Computed values

substitutional Mg on the Ni site of the Σ9(221)[11̄0] symmetric tilt grain boundary in CsCl-type NiAl (with 1.35 solute atoms per square nanometre) was studied in r²SCAN (remark: a lower structure may exist), where its minimum Mg-Ni distance equals 2.40 Å, its minimum Mg-Al distance equals 2.58 Å, its Q_Bader of solute Mg equals 1.55 e and its increase in normal expansion over the pure, solute-free grain boundary equals 0.08 Å.